At the r2SCAN level, monoclinic LaScTa2O8 (C2) (remark: without LO-TO splitting) shows a top optical phonon of 805 cm⁻¹.
At the HSE06 level, tetragonal iridium monosilicide (IrSi) (P4/nmm) (remark: without LO-TO splitting) shows a top optical phonon of 404 cm⁻¹.
At the GFN1-xTB (tight binding) level, hexagonal Ge3PbC4 (P-6m2) (remark: doubtful: it relaxed to a cell whose proportions differ from the given one's by over 8%; without LO-TO splitting) shows a top optical phonon of 1099 cm⁻¹.
According to SevenNet-l3i5 (machine-learned potential), monoclinic ordered CdSnAs0.5Sb1.5 (C2) (-1.5% uniaxial strain along [100]) (remark: without LO-TO splitting) has a top optical phonon of 187 cm⁻¹.
At the PBEsol level, Ba2BiNbO6 (C2/m) (remark: without LO-TO splitting) shows a top optical phonon of 738 cm⁻¹.
According to r2SCAN, rhombohedral ordered In0.375Ga0.625P0.25As0.75 (R3m) (at 1 GPa) (remark: without LO-TO splitting) has a top optical phonon of 368 cm⁻¹.
At the r2SCAN level, rhombohedral AgAl4 (R-3m) (+2% uniaxial strain along [11-20], other dimensions held) (remark: without LO-TO splitting) shows a top optical phonon of 334 cm⁻¹.
At the PBEsol level, tetragonal AuZn2Al (I-4m2) (remark: without LO-TO splitting) shows a top optical phonon of 229 cm⁻¹.
According to PBEsol, trigonal ordered In0.5Ga0.5Sb (P3m1) (remark: without LO-TO splitting) has a top optical phonon of 205 cm⁻¹.
According to PBEsol, monoclinic Sr6S5Se (C2/m) (+1.5% biaxial strain in the (001) plane) (remark: without LO-TO splitting) has a top optical phonon of 230 cm⁻¹.
At the r2SCAN level, monoclinic Y2AgF8 (C2/m) (remark: without LO-TO splitting) shows a top optical phonon of 491 cm⁻¹.
At the r2SCAN level, trigonal ordered Rb0.5K2.5P (P3m1) (-0.75% biaxial strain in the (0001) plane) (remark: without LO-TO splitting) shows a top optical phonon of 173 cm⁻¹.
According to PET-OMat-S (machine-learned potential), Er3Sb2Te (P-3m1) (remark: without LO-TO splitting) has a top optical phonon of 151 cm⁻¹.
At the r2SCAN level, tetragonal ordered In0.4Ga0.4Al0.2Sb (I-4m2) (remark: without LO-TO splitting) shows a top optical phonon of 320 cm⁻¹.
At the PBEsol level, tetragonal LaGa3Al (I4mm) (remark: without LO-TO splitting) shows a top optical phonon of 331 cm⁻¹.
According to r2SCAN, Li5PSe (P4/mmm) (remark: without LO-TO splitting) has a top optical phonon of 464 cm⁻¹.
At the SevenNet-0 (machine-learned potential) level, TaMoW2 (P2/m) (remark: without LO-TO splitting) shows a top optical phonon of 184 cm⁻¹.
According to r2SCAN, monoclinic ordered AgGaS1.5Te0.5 (C2) (+1.5% biaxial strain in the (010) plane) (remark: without LO-TO splitting) has a top optical phonon of 336 cm⁻¹.
At the Stillinger-Weber (force field) level, rhombohedral ordered Cd0.2Zn0.8S0.2Se0.8 (R3m) (remark: without LO-TO splitting) shows a top optical phonon of 430 cm⁻¹.
At the MACE-MPA-0+D3(BJ) (machine-learned potential) level, K2Ca2BiAs (P4mm) (remark: without LO-TO splitting) shows a top optical phonon of 199 cm⁻¹.
According to HSE06, tetragonal NbCu4 (I4/m) (remark: without LO-TO splitting) has a top optical phonon of 238 cm⁻¹.
At the r2SCAN level, AgAuSn8 (C222) (+2% biaxial strain in the (100) plane) (remark: without LO-TO splitting) shows a top optical phonon of 128 cm⁻¹.
At the rev-vdW-DF2 level, trigonal ordered Hf0.5Zr0.5Se1.5Te0.5 (P3m1) (remark: without LO-TO splitting) shows a top optical phonon of 248 cm⁻¹.
At the r2SCAN level, tetragonal Cu4Ag4Ge (I4/mmm) (remark: without LO-TO splitting) shows a top optical phonon of 191 cm⁻¹.
At the HSEsol level, cubic FeGaGe (F-43m) (remark: doubtful: a missing or small moment may come from starting with too little spin, or none; without LO-TO splitting) shows a top optical phonon of 233 cm⁻¹.
At the r2SCAN level, orthorhombic Al3AsSb2 (Imm2) (remark: without LO-TO splitting) shows a top optical phonon of 345 cm⁻¹.
According to PBEsol, tetragonal Ti2Ir2NiCuAl2 (P-4m2) (remark: without LO-TO splitting) has a top optical phonon of 353 cm⁻¹.
At the PBEsol level, orthorhombic Na3Ba2CaP2As (Amm2) (remark: without LO-TO splitting) shows a top optical phonon of 226 cm⁻¹.
According to PBEsol, tetragonal ordered LiIn0.5Ga0.5Se2 (I-4) (remark: without LO-TO splitting) has a top optical phonon of 357 cm⁻¹.
According to SevenNet-l3i5 (machine-learned potential), orthorhombic MnFeB2 (Amm2) (remark: without LO-TO splitting) has a top optical phonon of 646 cm⁻¹.
At the PET-MAD-S 1.6 (machine-learned potential) level, NaZnSb (P63/mmc) (remark: without LO-TO splitting) shows a top optical phonon of 221 cm⁻¹.
According to LDA+SOC, NaLiTa2S4 (P-3m1) (remark: without LO-TO splitting) has a top optical phonon of 438 cm⁻¹.